DFT results

[r2SCAN+SOC] TaNb2C2 in Immm: mean atomic volume = 13 Å³/atom
[rVV10] H4In3O4Tl in P1, #1 (remark: without LO-TO splitting): highest optical phonon frequency at Γ = 4209 1/cm
[hybrid DFT (HSE06)] Hf2MoNi in P4/mmm, on the lattice of Hf2MoPd (remark: doubtful: differences from other cells or methods may come from unequal k-meshes, smearings or other settings): lowest ω_opt(Γ) (< 0 if imaginary) = 51.39 1/cm
[r2SCAN-L] PbRh2Sn3 in Fmm2, #42: mean atomic volume = 21 Å³/atom